3C-silicon carbide, Y_Si, 1 × 10^20 defects per cm^3, each with charge +1 and 2 unpaired electrons, no phonon scattering by free carriers by r2SCAN + T-matrix and Boltzmann transport (remark: this method missed its lab check on dopants that give free carriers; leaves out scattering by the defect's spin or reorientation; may not be converged in the phonon mesh) => κ_L (300 K, defect mass perturbation only) 240 W m⁻¹ K⁻¹
Mo-N bond breaking at the oxidized surface of molybdenum nitride (modeled by the cluster MoO2(OH)-NHMoO2OH) by an aqueous F⁻ etchant, 3 additional explicit water molecules, 1 M etchant, pathway in which the metal first binds the incoming group by LC-ωPBE-D3(BJ)/SMD//B3LYP-D4 (remark: this method missed its lab check; the metal has fewer neighbors than in many solids, so may react far more easily than its film; the metal may hold too few waters; ωB97M-V's barriers on metals are below measured ones; forms with a further bridge, which can be much lower, were left out) => Gibbs free energy barrier at 25 °C (largest rise from the reactants or any preceding minimum) 23.9 kJ mol⁻¹, log10 of the per-bond transition state theory rate in s⁻¹ at 25 °C in 1 M etchant 8.6
first intermediate in the aqueous cleavage of the Si-P bond of SiH2(OH)-PH2 (a cluster model of phosphorus-doped silicon) by F⁻ with NH4⁺, 3 further explicit waters, etchant at 1 mol/L, its parts already together, associative path; at this point: adduct by B3LYP-D4/C-PCM => internuclear distance of the scissile Si–P bond to the leaving group 2.292 Å, Si-F bond length (entering group) 1.840 Å, angle between the newly bound group and the leaving group at the reaction center 87 degrees
initially bare MgO(100), with O replaced by 2 Cl at 0.7 per nm², recoil ejection of MgCl from the surface, outward-normal kick to the whole MgCl group incl. shared ligands, 4 Mg-O and 3 Cl-Mg bonds to the surface, Mg 2.45 Å below the highest atom, 1.41 nm² cell, 0 K by r2SCAN+rVV10 on r2SCAN geometries (remark: not checked against measurements) => ΔE for removal of neutral MgCl to infinity (all atoms frozen) 10.90 eV